DFT results

Compound, System, Method, Remark, Result
As-doped 2H-MoSe2 (P63/mmc) with 1.56% of Se sites substituted (5.0×10²⁰ cm⁻³), "ordered uncharged dopants in a bulk layered crystal, r2SCAN+rVV10-optimized lattice of the undoped material, spin-orbit effects ignored", LAK on r2SCAN+rVV10 geometries, the same calculation in HSE06 missed its lab check, c-axis optical effective mass of the pure host with the Fermi level rigidly shifted to give the same hole density 1.34 m_e; m*_opt ⊥ c (rigid-band model of the undoped host at the same hole density) 0.872 m_e
InGaZnO4 (R3m) with Ti on 25% of the Zn sites (3.1×10²¹ cm⁻³), "crystal with Ga and Zn in separate layers, periodic array of neutral dopants, at the undoped r2SCAN lattice, no spin-orbit coupling", DFT (r2SCAN), "the same calculation in HSE06 missed its lab check; dopant states pin the Fermi level, so the carrier count is an estimate", "optical effective mass along the c axis (undoped host, rigid bands, same electron concentration) 1.01 m_e; optical mass tensor component normal to c for undoped host bands rigidly filled to the same electron density 0.533 m_e"
crystalline InGaZnO4 (R3m) at a substitutional Hf doping level of 3.1×10²¹/cm³ (Ga-site fraction 25%), "layered Ga/Zn ordering, periodically repeated neutral impurities, r2SCAN lattice of the pure host crystal, spin-orbit coupling not included", HSE06 on r2SCAN geometries, this method missed its lab check, "optical effective mass along the c axis (undoped host, rigid bands, same electron concentration) 1.05 m_e; optical mass tensor component normal to c for undoped host bands rigidly filled to the same electron density 0.532 m_e"
crystalline InGaZnO4 (R3m) at a substitutional Hf doping level of 1.4×10²¹/cm³ (Ga-site fraction 11.1%), "layered Ga/Zn ordering, periodically repeated neutral impurities, r2SCAN lattice of the pure host crystal, spin-orbit coupling not included", HSE06 on r2SCAN geometries, this method missed its lab check, "optical effective mass along the c axis (undoped host, rigid bands, same electron concentration) 0.534 m_e; optical mass tensor component normal to c for undoped host bands rigidly filled to the same electron density 0.424 m_e"
Si3Ge (P-4m2) with B on 2.08% of the Ge sites (2.5×10²⁰ cm⁻³), "ordered alloy, periodic array of neutral dopants, at the undoped r2SCAN lattice, no spin-orbit coupling", TASK on r2SCAN geometries, the same calculation in HSE06 missed its lab check, c-axis optical effective mass of the pure host with the Fermi level rigidly shifted to give the same hole density 0.284 m_e; m*_opt ⊥ c (rigid-band model of the undoped host at the same hole density) 0.287 m_e
GaN (P63mc) with S on 1.39% of the N sites (6.1×10²⁰ cm⁻³), "periodic array of neutral dopants, at the undoped r2SCAN lattice, no spin-orbit coupling", LAK on r2SCAN geometries, the same calculation in HSE06 missed its lab check, "optical effective mass along the c axis (undoped host, rigid bands, same electron concentration) 0.346 m_e; optical mass tensor component normal to c for undoped host bands rigidly filled to the same electron density 0.388 m_e"
P63mc phase of ZnO incorporating 2.6×10²¹ I atoms per cm³ in place of 6.25% of its O atoms, "regularly spaced neutral dopants, constrained to the pristine r2SCAN cell, no SO coupling", HSE06 on r2SCAN geometries, this method missed its lab check, "optical effective mass along the c axis (undoped host, rigid bands, same electron concentration) 0.538 m_e; optical mass tensor component normal to c for undoped host bands rigidly filled to the same electron density 0.557 m_e"
P-4m2 Si3Ge with 2.5×10²⁰ Sb atoms/cm³ occupying 0.694% of the Si positions, "ordered alloy, periodic array of neutral dopants, site beside 2 Si and 2 Ge, at the undoped r2SCAN lattice, site symmetry mm2, no spin-orbit coupling", TASK on r2SCAN geometries, "the same calculation in HSE06 missed its lab check; another form is close in energy, and other methods may prefer it", "optical effective mass along the c axis (undoped host, rigid bands, same electron concentration) 0.321 m_e; optical mass tensor component normal to c for undoped host bands rigidly filled to the same electron density 0.557 m_e"
crystalline InGaZnO4 (R3m) at a substitutional Si doping level of 3.1×10²¹/cm³ (Ga-site fraction 25%), "layered Ga/Zn ordering, periodically repeated neutral impurities, r2SCAN lattice of the pure host crystal, spin-orbit coupling not included", TASK on r2SCAN geometries, the same calculation in HSE06 missed its lab check, "optical effective mass along the c axis (undoped host, rigid bands, same electron concentration) 1.07 m_e; optical mass tensor component normal to c for undoped host bands rigidly filled to the same electron density 0.549 m_e"
InGaZnO4 (R3m) with Nb on 11.1% of the In sites (1.4×10²¹ cm⁻³), "crystal with Ga and Zn in separate layers, periodic array of neutral dopants, at the undoped r2SCAN lattice, site symmetry m, no spin-orbit coupling", DFT (r2SCAN), "the same calculation in HSE06 missed its lab check; another form is close in energy, and other methods may prefer it", "optical effective mass along the c axis (undoped host, rigid bands, same electron concentration) 0.519 m_e; optical mass tensor component normal to c for undoped host bands rigidly filled to the same electron density 0.444 m_e"
GaN (space group P63mc) with 2.08% O occupancy of the N sites (9.2×10²⁰ O atoms per cm³), "regularly spaced neutral dopants, constrained to the pristine r2SCAN cell, no SO coupling", HSE06 on r2SCAN geometries, this method missed its lab check, "optical effective mass along the c axis (undoped host, rigid bands, same electron concentration) 0.376 m_e; optical mass tensor component normal to c for undoped host bands rigidly filled to the same electron density 0.423 m_e"
Nb-doped 2H-MoS2 (P63/mmc) with 2% of Mo sites substituted (3.7×10²⁰ cm⁻³), "ordered uncharged dopants in a bulk layered crystal, r2SCAN+rVV10-optimized lattice of the undoped material, spin-orbit effects ignored", TASK on r2SCAN+rVV10 geometries, the same calculation in HSE06 missed its lab check, c-axis optical effective mass of the pure host with the Fermi level rigidly shifted to give the same hole density 0.874 m_e; m*_opt ⊥ c (rigid-band model of the undoped host at the same hole density) 0.703 m_e
"P-doped Si3Ge (P-4m2, 2.08% of Ge sites substituted, 2.5×10²⁰ cm⁻³)", "ordered alloy supercell, periodic charge-neutral doping, pristine r2SCAN lattice constants, SOC not included", TASK on r2SCAN geometries, the same calculation in HSE06 missed its lab check, "optical effective mass along the c axis (undoped host, rigid bands, same electron concentration) 0.321 m_e; optical mass tensor component normal to c for undoped host bands rigidly filled to the same electron density 0.557 m_e"
2H-MoSe2 (P63/mmc) with P on 1.56% of the Se sites (5.0×10²⁰ cm⁻³), "bulk layered crystal, periodic array of neutral dopants, at the undoped r2SCAN+rVV10 lattice, no spin-orbit coupling", TASK on r2SCAN+rVV10 geometries, the same calculation in HSE06 missed its lab check, c-axis optical effective mass of the pure host with the Fermi level rigidly shifted to give the same hole density 1.30 m_e; m*_opt ⊥ c (rigid-band model of the undoped host at the same hole density) 0.833 m_e
GaN (P63mc) with Si on 2.78% of the Ga sites (1.2×10²¹ cm⁻³), "periodic array of neutral dopants, at the undoped r2SCAN lattice, no spin-orbit coupling", HSE06 on r2SCAN geometries, this method missed its lab check, "optical effective mass along the c axis (undoped host, rigid bands, same electron concentration) 0.413 m_e; optical mass tensor component normal to c for undoped host bands rigidly filled to the same electron density 0.465 m_e"
Ta-doped 2H-WS2 (P63/mmc) with 2% of W sites substituted (3.7×10²⁰ cm⁻³), "ordered uncharged dopants in a bulk layered crystal, r2SCAN+rVV10-optimized lattice of the undoped material, spin-orbit effects ignored", TASK on r2SCAN+rVV10 geometries, the same calculation in HSE06 missed its lab check, c-axis optical effective mass of the pure host with the Fermi level rigidly shifted to give the same hole density 0.768 m_e; m*_opt ⊥ c (rigid-band model of the undoped host at the same hole density) 0.651 m_e